Within HSE06, the S–Ga complex (S_{C}–Ga_{Si}) in 4H-carborundum (space group P6₃mc) (4H polytype, charge 0, spin 1/2, on the hexagonal site of C and the hexagonal site of Si, about C1 symmetry, nucleus: C with 4 Si at 1.88 to 1.89 Å, 3.56 Å from the atom with the most spin) (remark: may not be the lowest state of this charge; the cell is far too small for this state; sensitive to the k-mesh) is found to have a principal ¹³C hyperfine value (smallest in size) of 33.6 MHz, a principal ¹³C hyperfine value (middle in size) of 34.0 MHz, a principal ¹³C hyperfine value (largest in size) of 34.3 MHz and a core-polarization part of the isotropic ¹³C hyperfine coupling of 1.13 MHz.